First-principles data

formula	space group	case	method	conduction band minimum below the vacuum level [eV]
ordered In0.5Ga0.5P0.5As0.5	R3m, rhombohedral	(11-20) slab, film 10.3 angstroms in thickness	PBE+D4	4.13